Calculated properties

crystal & case & method & remark & E$_{vac}$ − E$_{CBM}$ [eV] \\
\hline
GeSb$_2$Se$_4$ & nanosheet & rev-vdW-DF2 & doubtful & 4.97 \\
PtAsF & nanosheet, uniaxial ΔL/L$_0$ = +1.5% along the in-plane direction orthogonal to a shortest lattice vector & HSE06 & doubtful & 4.07 \\
GeBi$_2$Te$_4$ & nanosheet, +1.6% in-plane uniaxial strain perpendicular to the shortest lattice vector, other dimensions fixed & HSE06@PBE & - & 4.20 \\
Bi$_5$SbSeTe$_8$ & nanosheet, uniaxially strained by +0.75% along a shortest lattice vector & PBEsol & - & 4.58 \\
VOCl & nanosheet, under an in-plane biaxial strain of +2% & r2SCAN & - & 5.62 \\
MoSeTe & nanosheet & HSE06 & doubtful & 3.99 \\
Al$_5$Ga$_3$Te$_4$Se$_4$ & nanosheet & HSE06@PBE & doubtful & 3.54 \\
HfZrN$_2$I$_2$ & nanosheet & LDA & doubtful & 4.41 \\
Bi$_2$Al$_2$As$_3$Br$_3$ & nanosheet & HSE06@PBE & doubtful & 4.00 \\
WMoS$_4$ & nanosheet, under an in-plane biaxial strain of +1% & HSE06@PBE & - & 3.90 \\
ZrPtS$_4$ & nanosheet, uniaxial ΔL/L$_0$ = +1% along the in-plane direction orthogonal to a shortest lattice vector & LDA & - & 5.46 \\
InS & nanosheet, uniaxially strained by +1.5% along a shortest lattice vector & r2SCAN+D3(BJ) & - & 4.35 \\
GeSe & nanosheet, under an in-plane biaxial strain of -1.5% & RPBE & - & 3.11 \\
InB$_2$N$_3$ & nanosheet, uniaxial ΔL/L$_0$ = +0.75% along the in-plane direction orthogonal to a shortest lattice vector & LDA & - & 2.22 \\
In4TeSeS2 & sheet, -2% uniaxial strain in its plane, at right angles to a shortest lattice vector & PBE & doubtful & 4.51 \\
O$_3$Br & nanosheet & HSE06@PBE & - & 6.83 \\